DFT results

formula & symmetry & system & functional & remark & result \\
\hline
FeSi-type RuSi & - & +1.5% strain applied along the [001] axis & r2SCAN meta-GGA & - & strain-induced change in total energy 1.763 meV/atom; uniaxial stress σ (positive in tension) 2.845 GPa \\
MgCN₂ & No. 166 & uniaxially strained by +1% along [0001], zero transverse strain & DFT (PBEsol) & - & strain-induced change in total energy 1.136 meV/atom; uniaxial stress σ (positive in tension) 3.747 GPa \\
TcRbF₆ & No. 225 & under biaxial strain of +3% in the (110) plane, other dimensions fixed & PET-OMat-S (machine-learned potential) & - & strain-induced change in total energy 3.911 meV/atom; mean in-plane normal stress in the tension-positive convention 0.709 GPa \\
WBi₂O₆ & No. 41 & -2.25% strain applied along the [010] axis & PET-MAD-S 1.6 (machine-learned potential) & - & strain-induced change in total energy 2.001 meV/atom; uniaxial stress σ (positive in tension) -2.004 GPa \\
Ti4ZrN4 & I4/m & -4.5% biaxial strain in the (001) plane & r2SCAN meta-GGA & - & strain-induced change in total energy 73.70 meV/atom; mean in-plane normal stress in the tension-positive convention -25.16 GPa \\
Al₂B₃N₅ & No. 160 & under biaxial strain of -1.5% in the (0001) plane & DFT-LDA & - & strain-induced change in total energy 7.727 meV/atom; mean in-plane normal stress in the tension-positive convention -10.95 GPa \\
ordered ZnS₀.₅Se₀.₅ & No. 156 & under biaxial strain of +1% in the (0001) plane, other dimensions fixed & OFR2 & - & strain-induced change in total energy 1.565 meV/atom; mean in-plane normal stress in the tension-positive convention 1.647 GPa \\
CuSrBaAs₂ & No. 36 & +1.5% [001]/[010] shear strain & PET-MAD-S 1.6 (machine-learned potential) & doubtful: it relaxed to a cell whose proportions differ from the given one's by over 8% & strain-induced change in total energy 0.469 meV/atom; stress in shear 0.270 GPa \\
ZnAlPSe & R3m & +2.4% biaxial strain in the (0001) plane & r2SCAN meta-GGA & - & strain-induced change in total energy 12.39 meV/atom; mean in-plane normal stress in the tension-positive convention 3.756 GPa \\
Ta2O5 & Pmmn & +1.6% biaxial strain in the (100) plane, other dimensions held & DFT (PBEsol) & - & strain-induced change in total energy 10.09 meV/atom; mean in-plane normal stress in the tension-positive convention 6.960 GPa \\
BaTeSe₂ & No. 99 & under biaxial strain of +2% in the (001) plane, other dimensions fixed & LAK & - & strain-induced change in total energy 10.60 meV/atom; mean in-plane normal stress in the tension-positive convention 2.466 GPa \\
wolframite-type WMgO₄ & No. 13 & under biaxial strain of +1% in the (001) plane & SCAN+rVV10 & - & strain-induced change in total energy 1.660 meV/atom; mean in-plane normal stress in the tension-positive convention 2.730 GPa \\
Al₅InAs₃Sb₃ & No. 156 & under biaxial strain of -1.5% in the (11-20) plane & DFT (PBEsol) & - & strain-induced change in total energy 4.515 meV/atom; mean in-plane normal stress in the tension-positive convention -1.811 GPa \\
Ba₄P₂O & No. 64 & under biaxial strain of +1% in the (001) plane & DFT (PBEsol) & - & strain-induced change in total energy 1.078 meV/atom; mean in-plane normal stress in the tension-positive convention 0.561 GPa \\
CaSr₂O₃ & No. 164 & under biaxial strain of +0.5% in the (0001) plane & DFT (PBEsol) & - & strain-induced change in total energy 0.377 meV/atom; mean in-plane normal stress in the tension-positive convention 0.979 GPa \\
Ga₃RuCaLi & No. 160 & under biaxial strain of +1.5% in the (0001) plane, other dimensions fixed & PET-OMAD-S (machine-learned potential) & - & strain-induced change in total energy 3.922 meV/atom; mean in-plane normal stress in the tension-positive convention 2.374 GPa \\
BiLi₂Rb₄Sb & No. 38 & -1.5% strain applied along the [001] axis & rev-vdW-DF2 & - & strain-induced change in total energy 0.473 meV/atom; uniaxial stress σ (positive in tension) -0.246 GPa \\
AlGa₂InSb₄ & No. 111 & under biaxial strain of +2% in the (001) plane & r2SCAN meta-GGA & - & strain-induced change in total energy 5.983 meV/atom; mean in-plane normal stress in the tension-positive convention 1.529 GPa \\
CdCN2 & R-3m & +3.6% shear strain between [11-20] and [1-100] & DFT (PBEsol) & - & strain-induced change in total energy 1.544 meV/atom; stress in shear 1.047 GPa \\
TlCaSbBr₂Cl₄ & No. 5 & -1.5% strain applied along the [001] axis & DFT (PBEsol) & - & strain-induced change in total energy 0.213 meV/atom; uniaxial stress σ (positive in tension) -0.140 GPa \\
CdZnMg₂Se₄ & No. 8 & under biaxial strain of +1% in the (010) plane & PET-OMAD-S+D3(BJ) (machine-learned potential) & - & strain-induced change in total energy 1.310 meV/atom; mean in-plane normal stress in the tension-positive convention 0.834 GPa \\
Zn₂CdMgS₄ & No. 160 & uniaxially strained by -3.6% along [11-20], zero transverse strain & DFT (PBEsol) & - & strain-induced change in total energy 8.986 meV/atom; uniaxial stress σ (positive in tension) -3.824 GPa \\
Li₂RbSbBr₆ & No. 148 & under biaxial strain of -1.6% in the (0001) plane & PET-MAD-S 1.6 (machine-learned potential) & - & strain-induced change in total energy 1.950 meV/atom; mean in-plane normal stress in the tension-positive convention -0.576 GPa \\
ordered Mg₀.₇₅Zn₀.₂₅O & No. 47 & under biaxial strain of -1.2% in the (001) plane & rigid-ion Morse (force field) & - & strain-induced change in total energy 3.026 meV/atom; mean in-plane normal stress in the tension-positive convention -4.365 GPa \\